DFT results

crystal & symmetry & method & mean imaginary dielectric constant ε₂ due to interband transitions at wavelengths of 800 to 2500 nm \\
\hline
CuRu$_{4}$Hf$_{5}$ & P4/mmm & r²SCAN & 27 \\
CuRu$_{5}$Nb$_{6}$ & Immm & r²SCAN & 52 \\